Calculated properties

HSE06 ΔSCF on r2SCAN+rVV10 geometries predicts that a surface Hf atom (bonded to 6 O, and to O of the adsorbate; 1.0 Å below the adsorbate-free surface's top heavy atom) beside intact adsorbed hexafluoroacetylacetone (enol) on hydroxylated (001) surface of monoclinic HfO2 with 7.6 bridging OH groups per nm² (0.95 nm⁻² coverage) (remark: its lab check passed, but had no case like this; at best metastable, as a reacted form is lower; less sure for a transition metal in a compound) has a Hf 4f7/2 CLS relative to the substrate component of -0.01 eV.

r2SCAN ΔSCF on r2SCAN+rVV10 geometries predicts that a Hf atom (in Cl2HHfO; bonded to O and 2 Cl, and to 3 O of the surface) of the adsorbed product of the step O-HfCl3* + H2O → O-HfCl2(OH)* + HCl (earlier: HfCl4 binds at O-H and loses Cl as HCl) on amorphous InGaZnO4 with 6.9 OH groups/nm² (0.86 nm⁻² coverage) (remark: not checked against measurements; one small patch, and a learned potential made the glass; the surface is metastable, as it has a lower form; the product may have lower forms; less sure for a transition metal in a compound) has a ΔBE(Hf 4f7/2) vs. gas-phase HfCl4 (reference Hf bonded to 4 Cl) of -3.15 eV, an initial-state contribution to the Hf 4f7/2 core-level shift relative to Hf bonded to 4 Cl in gas-phase HfCl4 of -2.11 eV and a final-state contribution to the Hf 4f7/2 core-level shift relative to Hf bonded to 4 Cl in gas-phase HfCl4 of -1.04 eV.

r2SCAN ΔSCF on r2SCAN+rVV10 geometries predicts that a Hf atom (in C6H16HfN2O; bonded to O and 2 N, and to 2 O of the surface) of the adsorbed product of the step O-Hf(NEtMe)3* + O → O-HfO(NEtMe)2* + NEtMe (earlier: Hf(NEtMe)4 binds at O-H and loses NEtMe as HNEtMe) on α-cristobalite SiO2(101) with 4.9 single silanols per nm² (coverage 0.61 per nm²) (remark: not checked against measurements; the product may have lower forms; less sure for a transition metal in a compound) has a Hf 4f7/2 BE shift (ref. Hf bound to 4 N in gaseous TEMAH) of 1.28 eV, an initial-state core-level binding-energy shift of Hf 4f7/2 relative to Hf bonded to 4 N in TEMAH gas of 1.46 eV and a final-state part of the Hf 4f7/2 CLS vs. Hf bonded to 4 N in gas-phase TEMAH of -0.18 eV.

r2SCAN ΔSCF on r2SCAN+rVV10 geometries predicts that a Hf atom (in C7H11HfN; bonded to N and 5 C, and to 3 O of the surface) of the adsorbed product of the step O-H* + O-Hf(C5H5)(NMe2)2* → (O)2Hf(C5H5)(NMe2)* + HNMe2 (earlier: HfCp(NMe2)3 binds at O-H and loses NMe2 as HNMe2) on hydroxylated monoclinic ZrO2(001), with 7.5 bridging OH per nm² (coverage 0.93 per nm²) (remark: not checked against measurements; the product may have lower forms; less sure for a transition metal in a compound) has a Hf 4f7/2 core-level shift relative to Hf bonded to 3 N and 5 C in gas-phase HfCp(NMe2)3 of 0.77 eV, an initial-state part of the Hf 4f7/2 shift (relative to Hf bonded to 3 N and 5 C in gaseous HfCp(NMe2)3) of 1.59 eV and a final-state (screening) part of the Hf 4f7/2 shift (relative to Hf bonded to 3 N and 5 C in gaseous HfCp(NMe2)3) of -0.82 eV.